[DFT (r2SCAN)] wurtzite BeO (P63mc), B on Be's site: distance from the B atom to its nearest neighbour, O (charge -1) = 1.53 Å, displacement of the B atom from the lattice site (charge -1) = 0.80 Å
[transition-state theory on r2SCAN+rVV10] H-covered Si(110), reaction SiH3CH3(g) + H* → SiH2CH3* + H2(g) (exchange with a surface group; the molecule's Si atom gives one of its own H atoms to the leaving group, and takes the surface's) at a surface Si atom, 1.25 nm² cell (remark: not checked against measurements; a lower path may exist): log10 of the rate of crossing the barrier in s⁻¹ (from the gas at 1 Torr, per free site, 400 °C) = -13.4, log10 of the rate of crossing the barrier in s⁻¹ (from the gas at 1 Torr, per free site, 600 °C) = -9.3, log10 of the rate of crossing the barrier in s⁻¹ (from the gas at 1 Torr, per free site, 800 °C) = -6.7, log10 of the rate of crossing the barrier in s⁻¹ (from the gas at 1 Torr, per free site, 1000 °C) = -4.8, log10 of the rate constant of crossing the barrier in s⁻¹ (from the adsorbed state, 400 °C) = -5.0
[r2SCAN-D4/SMD//B3LYP-D4 with no outer waters] aqueous conversion of [Ti(C3H2O4)(OH)3(H2O)]⁻ (distorted octahedral, singlet, ligand bound by 2 carboxyl O) to [Ti(C3H2O4)(OH)3]⁻ (trigonal bipyramidal, singlet, ligand bound by 2 carboxyl O), balanced by liquid water; ligand, in any protonation state: malonate (remark: not checked against measurements): standard Gibbs energy change at 25 °C = 2.2 kJ/mol
[LC-ωPBE-D3(BJ)/SMD//B3LYP-D4] Si-O bond breaking by H3PO4(aq) in SiO2 modeled as a SiF3-OSiH3 cluster, associative attack at 1 molar etchant, with 3 more water molecules included explicitly (remark: this method missed its lab check): Gibbs energy barrier at 25 °C (largest rise from the reactants or any minimum reached first) = 48.5 kJ/mol, log10 of the Eyring rate per bond in s⁻¹ (25 °C, 1 mol/L of etchant) = 4.3
[B2GP-PLYP-D3(BJ)//ωB97X-D3(BJ)] the gas-phase dissociative ionization e⁻ + WH2Cl4 → WHCl4⁺ + H + 2 e⁻ (remark: not checked against measurements): thermochemical threshold energy at 0 K = 9.97 eV
[ωB97M-V//r2SCAN+rVV10] (110) facet of ZnF2, ligand transfer F* + Si(CH3)4 → CH3* + SiF(CH3)3, which hands CH3 to a top Zn atom (originally bonded to 5 F), surface area of 1.65 nm² per cell (remark: not checked against measurements): adsorption energy before reaction (negative if bound) = -0.91 eV, reaction energy (from the separated reactants to the separated products) = 0.59 eV, reaction energy (from the separated reactants to the adsorbed products, before desorption) = -0.49 eV, desorption energy of the gaseous product = 1.09 eV
[PBEsol ΔSCF on HSE06 geometries] SiO2 on the (110) surface of Si0.75Ge0.25 constrained in plane to the silicon lattice, Si atom (bonded to 3 O at 1.61 to 1.64 Å and 1 Si at 2.38 Å; 1.1 Å from the defect's centre; 4.1 Å into the amorphous SiO2 from the interface) at an O vacancy (charge 0; 4.7 Å into the amorphous SiO2 from the interface) in a stack (remark: atoms' shifts narrowly missed their lab check; one small model of the interface; the frozen core made Si's shifts 12% too large in test molecules): core-level Si 2p binding-energy shift (relative to the same atom without the defect) = -0.61 eV, initial-state part of the Si 2p shift (relative to the same atom without the defect) = -0.22 eV, final-state (screening) part of the Si 2p shift (relative to the same atom without the defect) = -0.39 eV
[HSE06 ΔSCF on r2SCAN+rVV10 geometries] F-terminated amorphous Al2O3 (7.2 F nm⁻²), surface Al atom (bonded to 3 O, and to F of the adsorbate; 2.8 Å below the adsorbate-free surface's top heavy atom) beside reacted XeF2 (split into Xe (with no bond to the surface) and 2 × F (on Al)), surface concentration Γ = 0.90 nm⁻² (remark: its lab check passed, but had no case like this; one small patch, and a learned potential made the glass; the surface is metastable, as it has a lower form; its calibration, in a metal, may not carry over; other products may be lower): core-level Al 2p3/2 binding energy (from the vacuum level of the adsorbate-free surface, calibrated to one measured line) = 82.22 eV
[DFT (r2SCAN)] rhodium (Rh) (Fm-3m, #225), freestanding 3.08-nm-thick (111)-oriented thin film, 14 ML, T = 300 K, I ∥ [10-1], atomic-sphere projection (remark: magnetic here, unlike the bulk, perhaps spuriously; functionals differ widely on its moments): share of the ballistic conductance carried by surface states (over 75% of their weight within 5 Å of the surface) = 4 %
[rev-vdW-DF2] CH2C(O)O + O → CHC(O)O + OH reaction with all species adsorbed on Ir(211) (remark: not checked against measurements): reaction energy (each species adsorbed separately) = 0.15 eV
[DFT (r2SCAN)] tetragonal perovskite barium titanate, As(Ba) (remark: the perfect host is probably unstable at 0 K): unpaired electrons (charge +3) = 0.0, unpaired electrons (charge +2) = 1, unpaired electrons (charge +1) = 0.0, local moment on the As atom (charge +2, in its PAW sphere) = 0.25 μB
[r2SCAN on r2SCAN+rVV10 geometries] clean (110) surface of tungsten, surface W atom (bonded to 10 W, and to Cl of the adsorbate; level with the adsorbate-free surface's top heavy atom; one of 3 alike) beside the adsorbed product of the step SiH2Cl2 → SiH2Cl* + Cl*, surface concentration Γ = 0.88 nm⁻² (remark: the product may have lower forms): Bader charge of W (ground state) = 0.09 e, Bader charge of W (with the core hole, counting its charge) = -0.46 e